Simulation summary

| Crystal | Space group | expt. | Functional | Result |
|---|---|---|---|---|
| Mg<sub>2</sub>SnAs<sub>2</sub> (magnesium tin arsenide) | P-3m1, no. 164 | - | HSE06 | clamped-ion dielectric permittivity ε(∞) 18.61; min. optical phonon freq. (Γ point) 33 cm^-1; highest zone-centre phonon wavenumber with the longitudinal-optical (LO) correction 281 cm^-1 |
| As4 Cd1 Mg1 Si2 | Pc, no. 7 | - | HSE06 with spin-orbit coupling | HSE06 direct–fundamental gap difference including SOC 0.08 eV; HSE06 band gap reduction due to spin-orbit coupling 0.06 eV |
| silver bismuth tetraiodide (AgBiI<sub>4</sub>) | P2/m, no. 10 | - | r2SCAN+D4 | net magnetic moment μ 0.00 μ_B/atom |
| Ti7Rh9 | C2/m | - | r2SCAN | formation energy from the elements -0.81 eV atom⁻¹ |
| RbNaMg2F6 | Pmm2 | - | r2SCAN | clamped-ion dielectric permittivity ε(∞) 2.01; frequency of the lowest-lying optical mode 54 cm^-1; highest zone-centre phonon wavenumber with the longitudinal-optical (LO) correction 604 cm^-1; 1/ε<sub>∞</sub> − 1/ε_0 0.421 |
| LiAgS (lithium silver sulfide) | F-43m, no. 216 | - | HSE06 | formation energy from the elements -0.78 eV atom⁻¹ |
| Ge3 K2 O7 | C2/c, no. 15 | - | HSE06 | theoretical electronic band gap 4.76 eV |
| KPt<sub>2</sub>Cu<sub>2</sub>Sb<sub>2</sub> (potassium platinum copper antimonide) | R-3m, no. 166 | - | r2SCAN | spin polarization of the current (negative for minority spin) 0.0 %; ω<sub>p</sub>,min over all directions 1.07 eV; intraband plasma frequency maximised over crystal directions 5.41 eV; ρλ figure of merit 18.1 10⁻¹⁶ Ω m²; minimum ρλ over the transport axes 12.5 10⁻¹⁶ Ω m²; ρ × λ (worst-case axis) 182.1 10⁻¹⁶ Ω m² |
| Sr<sub>3</sub>Au<sub>4</sub> intermetallic | R-3, no. 148 | - | PBEsol | density 9.67 g/cm³; density of states at the Fermi level 0.40 per eV per atom |
| mercury(II) chloride (HgCl<sub>2</sub>) | R-3m, no. 166 | HgCl2 (Pnma): density = 5600 kg/m³ | r2SCAN+D4 | density 5.80 g/cm³; energy relative to competing phases 33 meV/atom |
| Li<sub>6</sub>Cu<sub>8</sub>Cd<sub>15</sub> intermetallic | R-3m, no. 166 | - | LDA | formation energy from the elements -0.14 eV atom⁻¹ |
| potassium hexafluoroarsenate (KAsF<sub>6</sub>) | R3m, no. 160 | - | r2SCAN | clamped-ion dielectric permittivity ε(∞) 1.80 |
| RbBi2F7 | Cmcm | - | r2SCAN | net magnetic moment μ 0.00 μ_B/atom |
| NaTaMoO<sub>6</sub> (sodium tantalum molybdenum oxide) | Cm, no. 8 | - | r2SCAN+rVV10 | theoretical minimum direct energy gap 2.82 eV |
| LiCuO<sub>2</sub> (lithium copper oxide) | P4<sub>1</sub>2<sub>1</sub>2, no. 92 | - | HSE06 | theoretical minimum direct energy gap 2.47 eV |
| K<sub>2</sub>WS<sub>4</sub> (potassium tungsten sulfide) | Pnma, no. 62 | - | HSE06 | theoretical electronic band gap 2.57 eV |